First-principles data

With ωB97M-V//r2SCAN+rVV10, we obtain for the reaction H* + H* → H2(g) (recombinative desorption) at two top atoms that face each other across a trough (Ga-H and Sb-H) on otherwise clean GaSb(110) surface (1.58 nm² supercell) (remark: not checked against measurements) an overall reaction energy, products separated of -0.32 eV, an energy change of reaction up to the adsorbed products of -0.43 eV and an energy cost of desorbing the gaseous product from the surface of 0.11 eV. With rev-vdW-DF2, we obtain for the elementary step SiH2F2* + * → SiH2F* + F* on Mo5Si3(110) with Si termination (remark: not checked against measurements) a ΔE of reaction with adsorbates at infinite separation of 0.00 eV. With r2SCAN+rVV10//rev-vdW-DF2, we obtain for the elementary step NH* → H* + N* on NH/Ir(211) (9.1 NH nm⁻² preadsorbed) (supercell area of 1.09 nm²) (remark: not checked against measurements; the layer rearranges into a higher form than its reference, and a lower one may exist) a ΔE of reaction with adsorbates at infinite separation of 0.31 eV. Calculations on the etch step CHF3(g) → CHF2 (on 1 O and 2 Sr) + F (on 4 Sr and 1 Ti), with the surface's Ti-O, Sr-O and Sr-O parted (CHF3 breaking its C-F bond) on clean SrO-terminated (001) surface of tetragonal SrTiO3 (1.21 nm² supercell) with HSE06-D3(BJ)//r2SCAN+rVV10 (remark: not checked against measurements) yield a reaction energy ΔEr from the isolated reactants to the product of -2.97 eV. Calculations on the dissociation of Al(CH3CH(CH2)CH3)2(acac)* into Al(CH3CH(CH2)CH3)(acac)* and CH3CH(CH2)CH3* on Al/Ru-terminated RuAl(110) (acac: acetylacetonate) with r2SCAN+rVV10//rev-vdW-DF2 (remark: this method puts whole depositions too far uphill; the slab's lower magnetic state isn't used) yield a ΔE of reaction with adsorbates at infinite separation of -0.77 eV. With rev-vdW-DF2, we obtain for the reaction ZrF4* + AlCl3* → AlCl3F* + ZrF3* on D0₂₃-structured ZrAl3(110) with Al termination (remark: this method puts whole depositions too far uphill) a ΔE of reaction with adsorbates at infinite separation of 0.91 eV. With rev-vdW-DF2//r2SCAN+rVV10, we obtain for the reaction Si2Cl6 → SiCl3* + SiCl3* (dissociative adsorption; SiCl3 = trichlorosilyl) on unpassivated InP(110) surface (1.47 nm² supercell) (remark: not checked against measurements) an overall reaction energy, from the separated reactants to the product of -1.52 eV. With r2SCAN+rVV10, we obtain for the etch step *OH + *OH → *O + H2O(g) (H2O forming from OH and a neighbouring OH; once the site has reacted with 2 HF) on bare monoclinic HfO2(-111) (1.31 nm² cell) (remark: not checked against measurements; the initial surface may have a lower form; the reference surface relaxed to a lower form) a ΔE to the adsorbed final state, prior to desorption of 1.22 eV. With RPBE//rev-vdW-DF2, we obtain for the reaction Cu(cod)* → Cu* + cod* on Al/Cu-terminated η2-CuAl(001) (axes b < c < a) (cod: 1,5-cyclooctadiene) (remark: this method puts whole depositions too far uphill) a ΔE of reaction with adsorbates at infinite separation of -0.13 eV. With rev-vdW-DF2, we obtain for H loss from adsorbed CH3OH to give CH3O* and H* on Ru(10-15) after preadsorption of 1.8 C5H5 per nm² (supercell area of 1.69 nm²) (remark: not checked against measurements) a ΔE of reaction with adsorbates at infinite separation of -0.92 eV. With optB88-vdW//rev-vdW-DF2, we obtain for the step SiHCl3* → SiHCl2* + Cl* on Cp-precovered CoSi(100) (Co/Si termination, 1.9 Cp nm⁻²) (supercell area of 1.56 nm²) (remark: not checked against measurements) a ΔE of reaction with adsorbates at infinite separation of -1.19 eV. With r2SCAN+rVV10//rev-vdW-DF2, we obtain for Si(CH3)3(OC(CH3)(CHC(CH3)(O)))* → acac* + Si(CH3)3* on Pt(111) (acac: acetylacetonate) (remark: not checked against measurements) a ΔE of reaction with adsorbates at infinite separation of -0.10 eV. With r2SCAN+rVV10//rev-vdW-DF2, we obtain for the reaction Hf(HN(CH3)2)CpN* → HfCpN* + HN(CH3)2* on Hf/N-terminated HfN(100) (remark: this method puts whole depositions too far uphill) a ΔE of reaction with adsorbates at infinite separation of -0.45 eV. With rev-vdW-DF2, we obtain for the reaction AlH(CH3)2* → AlH(CH3)* + CH3* on Al/Sc-terminated Al3Sc(111) precovered with 5.2 I per nm² (1.16 nm² cell) (remark: this method puts whole depositions too far uphill; an adsorbed state may be short-lived) a ΔE of reaction with adsorbates at infinite separation of -0.03 eV. With rev-vdW-DF2//r2SCAN+rVV10, we obtain for the reaction In-O-H* + SiCl4 → In-O-SiCl3* + HCl (next cycle's ligand exchange; following O-H* + InMe3 → O-InMe2* + CH4 and then O-InMe2* + H2O → O-InMe(OH)* + CH4 and then O-InMe(OH)* + H2O → O-In(OH)2* + CH4; the grafted In is bonded to one O and one OH of the surface) on α-cristobalite SiO2(101) at a hydroxyl coverage of 4.9 nm⁻² (one OH per silanol Si) (cell area 1.63 nm²) (remark: not checked against measurements; other bonds change too; the starting surface has a lower form) an energy of the separated products relative to the separated reactants of -0.42 eV, a ΔE (separated reactants → adsorbed products, before desorption) of -0.88 eV and a ΔE for desorption of the volatile product of 0.46 eV. Calculations on the elementary step CH3C(CH3)N* + * → CH3CCH3* + N* on Ni2Al3(10-11) with Al termination with optB88-vdW//rev-vdW-DF2 (remark: not checked against measurements) yield a ΔE of reaction with adsorbates at infinite separation of -0.91 eV.